Calculated properties

We ran r²SCAN on Ru2Gd3Ge3 in No. 63 and found that its V/N is 20.5 Å3/atom.
We ran r²SCAN+U+rVV10 on Fe2O3 in No. 36 and found that its maximum on-site magnetic moment is 3.63 μB, its volume magnetization μ0M is 0.00 T and its energy of the lowest non-ferromagnetic order relative to the ferromagnetic state is -335.4 meV per magnetic atom. Experimentally, Fe2O3 (α, corundum, R-3c) has an ordered moment of 5 μB (for Fe). Experimentally, Fe2O3 (γ (maghemite, defect spinel), Fd-3m) has a saturation magnetisation of 0.511 T.
When monoclinic NbEuO4 is calculated with r²SCAN, the modulus of rigidity (G) is 59 GPa and the modulus of elasticity is 155 GPa.
When Ta3Hf2C4N in No. 139 is calculated with r²SCAN, the modulus of rigidity (G) is 211 GPa and the modulus of elasticity is 513 GPa.
We ran rev-vdW-DF2 on S in No. 148 and found that its mass density is 2.33 g/cm3 and its energy relative to competing phases is 31 meV/atom. Experimentally, it has a density of 2.14 g/cm³ (epsilon rhombohedral (S6 rings)).
When WMgCa2O6 in No. 14 is calculated with r²SCAN, the bulk modulus B0 is 150 GPa.
When Li2PbGeS4 in I-42m is calculated with PBE, the E_form is -0.83 eV/atom.
When ferberite (WFeO4) is calculated with r²SCAN, the mass density is 7.62 g/cm3. Measurements on it find a density of 7.52 g/cm³ (ferberite, monoclinic, X-ray).
When Sn3Ni2Hf3 in No. 63 is calculated with PBE, the mass density is 10.94 g/cm3, the energy relative to competing phases is 183 meV/atom, the crystal binding energy relative to isolated atoms is 5.15 eV/atom and the N(EF) is 0.84 per eV per atom.
We ran PBE on LaGeO2N in No. 19 and found that its magnetic moment is 0.00 μB/atom.
We ran r²SCAN+U on Sr2MnO5B in No. 46 and found that its mass density is 4.92 g/cm3 and its energy relative to competing phases is 37 meV/atom.
When HgSc2Se4 in P-3m1 is calculated with HSE06, the theoretical VBM–CBM gap is 1.23 eV.
When BiRb3O4 in No. 13 is calculated with HSE06, the theoretical VBM–CBM gap is 2.35 eV.
When SnCa2Br6 in No. 164 is calculated with r²SCAN+rVV10, the theoretical VBM–CBM gap is 2.41 eV.
We ran r²SCAN+U on Fe2BeO4 in No. 62 and found that its modulus of rigidity (G) is 105.6 GPa and its modulus of elasticity is 270 GPa.
We ran r²SCAN on CoFeCeB6 in No. 44 and found that its mass density is 6.55 g/cm3, its energy relative to competing phases is 45 meV/atom, its crystal binding energy relative to isolated atoms is 6.09 eV/atom and its N(EF) is 0.29 per eV per atom.